Calculated properties

When Ag4O5Te (space group I4/m) is calculated with DFT-HSE06, the calculated band gap is 0.9 eV.

When SnPAs2 (space group R3m) is calculated with r2SCAN+rVV10 (remark: without LO-TO splitting), the top zone-centre optical mode is 357 cm-1.

We ran DFT-PBEsol on Co2FeGa (space group P4/mmm) and found that its bulk modulus K is 210 GPa.

When AlB2-type B2Ta is calculated with AM05, the density of electronic states g(E) within roughly 0.4 eV on either side of the Fermi level is 0.325 states/eV per atom.

We ran MACE-MPA-0 (machine-learned potential) on OSe2TeY (space group P4/nmm) and found that its lowest zone-center optical phonon frequency (negative if imaginary) is 36.70 cm-1.

We ran rVV10 on C20H12N4S4 (space group C2/c) (at 2 GPa) and found that its lowest zone-center optical phonon frequency (negative if imaginary) is 34.35 cm-1.

When B2FePd (space group Imma) (on the lattice of FeNiB2) is calculated with r2SCAN+rVV10, the calculated band gap is 0.0 eV.

We ran DFT-PBEsol on NbO6Sr2Ti (space group I4/m) and found that its volume per atom is 12 Å^3/atom.

When Co2Mg3Y2 (space group C2/m) is calculated with vdW-DF-C09, the density of electronic states g(E) within roughly 0.2 eV on either side of the Fermi level is 0.774 states/eV per atom.

When As4O7S (space group P-1) (at 3 GPa) is calculated with HSE06+D3(BJ), the calculated smallest direct gap is 3.974 eV.

When Cu6Ni (space group C2/m) is calculated with DFT-PBEsol, the density of electronic states g(E) within roughly 0.2 eV on either side of the Fermi level is 0.434 states/eV per atom.

We ran EAM (force field) on Ti4FeCu3 (space group P4/mmm) and found that its isotropic shear modulus μ (Hill approximation) is 40.73 GPa, its VRH-averaged elastic modulus E is 109.8 GPa, its C11 is 136.9 GPa, its C12 is 112.3 GPa, its C13 is 112.8 GPa and its C33 is 136.2 GPa.

We ran HSE06+D3 on MgSe (space group R-3m) and found that its CBM effective mass is 0.25 mₑ.

We ran r2SCAN+D3(BJ) on Br8C12N4S2 (space group C2/m) and found that its average first-shell bond length around the Br site is 1.875 Å.

When AgScSe4Sn2 (space group P1) is calculated with DFT-HSE06 (remark: doubtful: it includes the strain energy of another functional's geometry), the energy relative to the ordered P2/m structure is -37.03 meV per atom.

We ran LAK on TiSn3SSe7 (space group P3m1) (+1.5% biaxial strain in the (0001) plane) and found that its calculated band gap is 0.6 eV.